With r2SCAN meta-GGA, we obtain for an O atom (bonded to 2 In and 1 Zn; 3.43 Å from the defect) at an O vacancy (charge 0; the missing O was bonded to 1 In, 2 Ga and 1 Zn; nearest metals Zn at 1.5 Å, Ga at 1.7 Å, Ga at 2.3 Å, In at 2.4 Å and Ga at 3.7 Å) in low-density amorphous structure of InGaZnO4 at 5.53 grams per cubic centimetre (remark: such values missed their lab check; a learned potential made the glass) a ¹⁷O C_Q of 5.04 MHz and an EFG asymmetry parameter η of 0.70.